crystal  case  theory  remark  result
a-InZnO (In:Zn = 2:1)  O atom (bonded to 3 In and 1 Zn; 3.67 Å from the defect) at interstitial H (charge +1; as a hydroxyl; nearest metals Zn at 2.4 Å, In at 2.8 Å, In at 2.8 Å, In at 2.9 Å and In at 3.2 Å)  r²SCAN  such values missed their lab check; a learned potential made the glass  ¹⁷O NMR quadrupolar coupling parameter C_Q 2.25 MHz; asymmetry parameter η of the electric field gradient tensor 0.88
a-InZnO (In:Zn = 5:1)  O atom (bonded to 4 In at 2.10 to 2.42 Å), defect-free, quenched sample 5  r2SCAN with semicore states  such values missed their lab check; a learned potential made the glass  ¹⁷O NMR quadrupolar coupling parameter C_Q 2.45 MHz
amorphous phase of In-Ga-Zn-O with 1:3:6 cation stoichiometry  O atom (bonded to 1 Ga and 3 Zn; 3.21 Å from the defect) at an O vacancy holding one H (charge -1; as H on metal; the missing O was bonded to 1 In, 1 Ga and 2 Zn; nearest metals Zn at 1.9 Å, Zn at 2.0 Å, Ga at 2.0 Å, In at 2.2 Å and Zn at 2.8 Å)  LAK on r2SCAN geometries  such values missed their lab check; a learned potential made the glass; it may ionize in a larger cell; metals trap two of the electrons, and in HSE06 such forms are almost never as stable as charge +1  ¹⁷O NMR quadrupolar coupling parameter C_Q -2.73 MHz
a-InGaO (In:Ga = 1:2)  O atom (neighbours Ga at 1.82 Å (which has 4 O), Ga at 1.96 Å (3 O), In at 2.10 Å (5 O); 2.35 Å from the defect) at an O vacancy (charge 0; the missing O was bonded to 1 In and 2 Ga; nearest metals Ga at 1.5 Å, In at 1.9 Å, Ga at 2.4 Å, In at 3.2 Å and Ga at 3.6 Å)  LAK on r2SCAN geometries  such values missed their lab check; a learned potential made the glass  ¹⁷O NMR quadrupolar coupling parameter C_Q 4.48 MHz; asymmetry parameter η of the electric field gradient tensor 0.27
a-GaZnO (Ga:Zn = 2:1)  O atom (bonded to 2 Ga and 1 Zn at 1.85 to 2.03 Å), defect-free, quenched sample 5  r2SCAN with semicore states  such values missed their lab check; a learned potential made the glass  ¹⁷O NMR quadrupolar coupling parameter C_Q 5.11 MHz
a-GaZnO (Ga:Zn = 5:1)  O atom (bonded to 2 Ga and 1 Zn; 2.78 Å from the defect) at an O vacancy (charge +2; the missing O was bonded to 2 Ga and 1 Zn; nearest metals Ga at 2.1 Å, Ga at 2.5 Å, Zn at 2.6 Å, Ga at 2.9 Å and Ga at 3.3 Å)  LAK on r2SCAN geometries  such values missed their lab check; a learned potential made the glass; includes a lasting rearrangement of the glass  ¹⁷O NMR quadrupolar coupling parameter C_Q 4.60 MHz
a-InGaO (In:Ga = 2:1)  O atom (bonded to 2 In and 2 Ga; 3.91 Å from the defect) at an O vacancy (charge +2; the missing O was bonded to 3 In; nearest metals In at 2.2 Å, In at 2.3 Å, In at 2.5 Å, In at 3.4 Å and In at 3.4 Å)  r²SCAN  such values missed their lab check; a learned potential made the glass  ¹⁷O NMR quadrupolar coupling parameter C_Q -1.40 MHz; asymmetry parameter η of the electric field gradient tensor 0.76
amorphous phase of In-Ga-Zn-O with 3:2:1 cation stoichiometry  O atom (bonded to 3 In and 1 Ga; 2.90 Å from the defect) at interstitial H (charge +1; as a hydroxyl; nearest metals Ga at 2.5 Å, In at 2.6 Å, Ga at 2.6 Å, In at 2.7 Å and In at 2.8 Å)  LAK on r2SCAN geometries  such values missed their lab check; a learned potential made the glass  ¹⁷O NMR quadrupolar coupling parameter C_Q -1.19 MHz